1. bare Ir(111), band of the antisymmetric C-H stretch of CH3 bonded to C (4 modes per cell) at the reacting site after the step ZnEt2 → ZnEt* + Et*, 1.0 nm² cell: r²SCAN+rVV10 (remark: such values missed their lab check in r2SCAN+rVV10; noisy force constants; the product may have lower forms) ω_harm (intensity-weighted mean) 3033 cm⁻¹, anharmonic frequency (Morse estimate) 2901 cm⁻¹, harmonic frequency with H replaced by D 2243 cm⁻¹
2. borophosphosilicate glass with a 3:2:14 molar ratio of boron to phosphorus to silicon (model composition Si28B6P4O75), reaction P-O + H2S → P-SH + H-O of one molecule with one P-O bond, avg. over 3 typical bond sites: rev-vdW-DF2 on r²SCAN+rVV10 geometries (remark: the same calculation in r2SCAN+rVV10 missed its lab check on reaction energies; the glass is a bond-switching model) ΔE_r with respect to the isolated gas molecule and the empty glass host (exothermic if < 0) 0.59 eV